First-principles data

PBE run on cubic AlP finished: calculated smallest direct gap = 3.062 eV [expt.: smallest direct gap = 3.63 eV (zincblende, 4 K, optical)]
LDA run on GeSi2N4 [R3m], -1.5% uniaxial strain along [0001] finished: calculated smallest direct gap = 2.403 eV